In4Ga3P6As in Cm, neutral Ga antisite on the In site (GaIn) (site 4 of 4), 42-atom cell / OFR2 / calculated widest gap in the density of states around EF: 0.361 eV / calculated HOMO-LUMO gap: 0.361 eV